First-principles data

Formula, Symmetry, System, Method, Remark, Energy of formation [eV]
CsPb2Cl5, Immm, "neutral Cs vacancy, 32-atom cell, from the pure elements", DFT (PBEsol), -, 4.77
BaRhAl6, P4/mmm, "neutral V_Rh, 32-atom supercell, referenced to the pure elements", HSE06 hybrid DFT, doubtful: it includes the strain energy of another functional's geometry, 3.61